Simulation summary

compound; space group; theory; total magnetic moment per atom [Bohr magnetons per atom]
ClCu4NbS4; I-4; r2SCAN+rVV10; 0.00
Cl2OSe; P-1; r2SCAN+rVV10; 0.00
HfS2Se4Zr2; C2/m; r2SCAN+rVV10; 0.00
brownmillerite-type GaMnO5Sr2; -; r2SCAN+U; 0.00